DFT results

Cu₂ZrTe₂S(100) surface in C2/m, Cu termination above TeS; r²SCAN; perpendicular relaxation of the outermost copper atoms away from the slab's central plane: -0.33 Å
ilmenite-type ZnMnO₃(0001) surface, Zn termination above 3 O; r2SCAN+U; perpendicular relaxation of the outermost zinc atoms away from the slab's central plane: -0.53 Å
ordered SrSn₀.₅Ge₀.₅(100) surface in P2₁/m, Ge termination above Sr; r²SCAN; perpendicular relaxation of the outermost germanium atoms away from the slab's central plane: -0.26 Å
Zr₈C₂N(001) surface in C2/m, Zr₄C termination above N; r²SCAN; perpendicular relaxation of the outermost carbon atoms away from the slab's central plane: -0.05 Å
lead sulfide Pb₆S₅ in C2/m, (131) facet, Pb₆S₅ termination above Pb₆S₅; r2SCAN+rVV10; perpendicular relaxation of the outermost lead atoms away from the slab's central plane: -0.20 Å
hafnium (Hf) in P6₃/mmc, (10-12) facet, Hf termination above 2 Hf; r²SCAN; perpendicular relaxation of the outermost hafnium atoms away from the slab's central plane: -0.10 Å
barium molybdenum oxide Ba₃Mo₂O₇ in I4/mmm, (105) facet, O termination above half a layer of O, O and Ba; r2SCAN+U; perpendicular relaxation of the outermost oxygen atoms away from the slab's central plane: -0.34 Å
tantalum triselenide (TaSe₃) in P2₁/m, (100) facet, half a layer of Se termination above half a layer of Se and Ta; r2SCAN+rVV10; perpendicular relaxation of the outermost selenium atoms away from the slab's central plane: -0.36 Å
BaAgTeF(101) surface in P4/nmm, Te termination above AgF; r2SCAN+rVV10; perpendicular relaxation of the outermost tellurium atoms away from the slab's central plane: 0.06 Å
manganese nickel germanide MnNi₆Ge in P4/mmm, (201) facet, MnNi₆Ge termination above MnNi₆Ge; r²SCAN; perpendicular relaxation of the outermost nickel atoms away from the slab's central plane: -0.06 Å; perpendicular relaxation of the outermost manganese atoms away from the slab's central plane: 0.12 Å; perpendicular relaxation of the outermost germanium atoms away from the slab's central plane: 0.05 Å
zirconium manganese silicide ZrMnSi in Pnma, (001) facet, Zr termination above Si; r²SCAN; perpendicular relaxation of the outermost zirconium atoms away from the slab's central plane: -0.13 Å
WN in Pm-3m, (110) surface, ending in half a plane of W2N2 over WN; r²SCAN; perpendicular relaxation of the outermost tungsten atoms away from the slab's central plane: -0.29 Å; perpendicular relaxation of the outermost nitrogen atoms away from the slab's central plane: 0.12 Å
delta-TaNi₃(001) surface, 2 Ni termination above Ni; r²SCAN; perpendicular relaxation of the outermost nickel atoms away from the slab's central plane: -0.07 Å
Zr5In2C3 in R-3m, (01-12) surface, ending in In over Zr, Zr, C and ZrC; r²SCAN; perpendicular relaxation of the outermost indium atoms away from the slab's central plane: -0.19 Å
strontium silver titanium sulfide SrAg₂TiS₄ in I222, (001) facet, Ag termination above 2 S; r²SCAN; perpendicular relaxation of the outermost silver atoms away from the slab's central plane: -0.20 Å
gold tin antimonide Au₃SnSb₂ in I4/mmm, (110) facet, Au₃SnSb₂ termination above Au₃SnSb₂; r²SCAN; perpendicular relaxation of the outermost gold atoms away from the slab's central plane: -0.01 Å; perpendicular relaxation of the outermost tin atoms away from the slab's central plane: -0.09 Å; perpendicular relaxation of the outermost antimony atoms away from the slab's central plane: -0.07 Å
scheelite zirconium germanate(001) surface, 2 O termination above ZrGe; r²SCAN; perpendicular relaxation of the outermost oxygen atoms away from the slab's central plane: 0.01 Å
scheelite-type calcium molybdate(101) surface in I4₁/a, CaO termination above O; r²SCAN; perpendicular relaxation of the outermost oxygen atoms away from the slab's central plane: 0.17 Å; perpendicular relaxation of the outermost calcium atoms away from the slab's central plane: -0.31 Å
yttrium platinum arsenide YPtAs in P6₃/mmc, (10-10) facet, 0.5 Y (out of 2 Y) termination above Pt (out of PtAs), As (out of PtAs), 1.5 Y (out of 2 Y) and PtAs; r²SCAN; perpendicular relaxation of the outermost yttrium atoms away from the slab's central plane: -0.61 Å
barium aluminum arsenide Ba₃AlAs₃ in Cmce, (201) facet, Ba termination above As, Ba, As, Al, Ba, As and Ba; r2SCAN+rVV10; perpendicular relaxation of the outermost barium atoms away from the slab's central plane: -0.24 Å
intermetallic CoPt₄(105) surface in I4/mmm, CoPt₄ termination above CoPt₄; r²SCAN; perpendicular relaxation of the outermost cobalt atoms away from the slab's central plane: -0.12 Å
carbon dioxide (CO₂) in P4₂/mnm, (101) facet, O termination above C; r2SCAN+rVV10; perpendicular relaxation of the outermost oxygen atoms away from the slab's central plane: 0.06 Å
SrMnSbF(110) surface in P4/nmm, half a layer of MnF termination above SrSb; r²SCAN; perpendicular relaxation of the outermost manganese atoms away from the slab's central plane: -0.19 Å; perpendicular relaxation of the outermost fluorine atoms away from the slab's central plane: -0.36 Å
intermetallic DyNiGa₂(010) surface in Cmcm, Dy termination above 2 Ga; r²SCAN; perpendicular relaxation of the outermost dysprosium atoms away from the slab's central plane: -0.17 Å